compound; space group; case; theory; remark; result
double perovskite Sr2AlTaO6; Fm-3m; Pt substituting for Ta, 1 in 4; TASK; -; "net spin magnetisation per cell 0.994 Bohr magnetons; maximum local spin moment 0.358 Bohr magnetons"
tantalum vanadium oxide TaVO₅; Pnma, no. 62; substitutional bromine impurity at the oxygen site (Br_O) (site 1 of 4), 1 out of 20; DFT (r2SCAN); -; "net spin magnetisation per cell 1 Bohr magnetons; maximum local spin moment 0.623 Bohr magnetons"
cryolite-type sodium hexafluoronickelate(III); -; substitutional chlorine impurity at the fluorine site (Cl_F) (site 2 of 3), 1 out of 24; DFT (r2SCAN); -; "net spin magnetisation per cell 4 Bohr magnetons; maximum local spin moment 0.879 Bohr magnetons"
MnO₂ (manganese(IV) oxide); Fd-3m, no. 227; substitutional chromium impurity at the manganese site (Cr_Mn), 1 out of 8; r²SCAN+rVV10; not the ground state; "net spin magnetisation per cell 23 Bohr magnetons; maximum local spin moment 2.702 Bohr magnetons"
hexagonal magnesium boronitride; -; substitutional platinum impurity at the boron site (Pt_B), 1 out of 6; DFT (r2SCAN); -; "net spin magnetisation per cell 1 Bohr magnetons; maximum local spin moment 0.400 Bohr magnetons"
NaLaNiWO₆; P2₁/m, no. 11; neutral oxygen-site vacancy (V_O) (site 2 of 4), periodic cell with 40 atoms; DFT (r2SCAN); -; "net spin magnetisation per cell 6 Bohr magnetons; maximum local spin moment 1.619 Bohr magnetons"
orthorhombic magnesium metasilicate perovskite; -; substitutional carbon impurity at the oxygen site (C_O) (4-fold site), 1 out of 24; vdW-DF2; -; "net spin magnetisation per cell 2 Bohr magnetons; maximum local spin moment 0.815 Bohr magnetons"
rubidium iron iodide Rb₂FeI₄; P2₁, no. 4; substitutional bromine impurity at the iodine site (Br_I) (site 1 of 4), 1 out of 16; r²SCAN+rVV10; -; "net spin magnetisation per cell 16 Bohr magnetons; maximum local spin moment 3.511 Bohr magnetons"
ZnTe (zinc telluride); -; substitutional iridium impurity at the zinc site (Ir_Zn), 1 out of 16; r²SCAN+rVV10; -; "net spin magnetisation per cell 3 Bohr magnetons; maximum local spin moment 1.413 Bohr magnetons"
Zn₂SiF₈; C2/m, no. 12; substitutional sulfur impurity at the fluorine site (S_F) (2-fold site), 1 out of 24; TM; -; "net spin magnetisation per cell 1 Bohr magnetons; maximum local spin moment 0.537 Bohr magnetons"
half-Heusler VRuSb; F-43m, no. 216; substitutional manganese impurity at the ruthenium site (Mn_Ru), 1 out of 8; SCAN; doubtful; "net spin magnetisation per cell 1 Bohr magnetons; maximum local spin moment 2.343 Bohr magnetons"
CdZrF₆ (cadmium hexafluorozirconate); Fm-3m, no. 225; neutral fluorine interstitial (Fᵢ), periodic cell with 32 atoms; DFT (r2SCAN); -; "net spin magnetisation per cell 1 Bohr magnetons; maximum local spin moment 0.856 Bohr magnetons"
V₂OF₄; P-1, no. 2; neutral fluorine-site vacancy (v_F) (3-fold site), periodic cell with 28 atoms; DFT (r2SCAN); -; "net spin magnetisation per cell 17 Bohr magnetons; maximum local spin moment 1.735 Bohr magnetons"
C3N; Cmmm; S substituting for N, 12.5% S; DFT (LDA); doubtful: the moment doesn't fit the electron count, so bands are partly filled on this k-mesh; "net spin magnetisation per cell 0.875 Bohr magnetons; maximum local spin moment 0.497 Bohr magnetons"
Cs₂Li₄AsSb; Pmm2, no. 25; neutral antimony-site vacancy (V_Sb), periodic cell with 32 atoms; SOGGA; doubtful: the moment doesn't fit the electron count, so bands are partly filled on this k-mesh; "net spin magnetisation per cell 0.519 Bohr magnetons; maximum local spin moment 0.007 Bohr magnetons"
BaNiO₃ (barium nickel trioxide); P6₃mc, no. 186; substitutional silver impurity at the nickel site (Ag_Ni), 1 out of 6; PBEsol+SOC; -; "net spin magnetisation per cell 0.998 Bohr magnetons; maximum local spin moment 0.286 Bohr magnetons; magnitude of the largest atomic orbital magnetic moment 0.009 Bohr magnetons"
MgInAlO4; Cm; neutral Al vacancy (4-fold site), 28-atom cell; MS0; -; "net spin magnetisation per cell 3.001 Bohr magnetons; maximum local spin moment 0.611 Bohr magnetons"
K3NO3; I4cm; Sr substituting for K (6-fold site), 16.7% Sr; WC; -; "net spin magnetisation per cell 1 Bohr magnetons; maximum local spin moment 0.156 Bohr magnetons"
yttrium gallium sulfide Y₃GaS₆; Cmc2₁, no. 36; substitutional germanium impurity at the gallium site (Ge_Ga), 1 out of 4; DFT (PBEsol); -; "net spin magnetisation per cell 0.998 Bohr magnetons; maximum local spin moment 0.161 Bohr magnetons"
calcium yttrium zirconium oxide CaY₂ZrO₆; R3, no. 146; substitutional cadmium impurity at the yttrium site (Cd_Y) (site 2 of 2), 1 out of 8; DFT (r2SCAN); -; "net spin magnetisation per cell 1 Bohr magnetons; maximum local spin moment 0.197 Bohr magnetons"
Rb2InBiBr6; R3; Sr substituting for Rb (site 1 of 2), 1 in 6; DFT (PBEsol); doubtful: the moment doesn't fit the electron count, so bands are partly filled on this k-mesh; "net spin magnetisation per cell 0.556 Bohr magnetons; maximum local spin moment 0.170 Bohr magnetons"
AsS₂; P2₁, no. 4; substitutional ruthenium impurity at the sulfur site (Ru_S) (site 8 of 8), 1 out of 16; DFT (PBEsol); -; "net spin magnetisation per cell 0.000 Bohr magnetons; maximum local spin moment 0.000 Bohr magnetons"
ScGa2Al3N6; P3m1; neutral N vacancy (site 2 of 6), 36-atom cell; DFT (PBEsol); -; "net spin magnetisation per cell 1 Bohr magnetons; maximum local spin moment 0.103 Bohr magnetons"
orthorhombic copper metagermanate; -; substitutional sulfur impurity at the oxygen site (S_O) (3-fold site), 1 out of 18; r²SCAN+D3(BJ); not the ground state; "net spin magnetisation per cell 6 Bohr magnetons; maximum local spin moment 0.719 Bohr magnetons"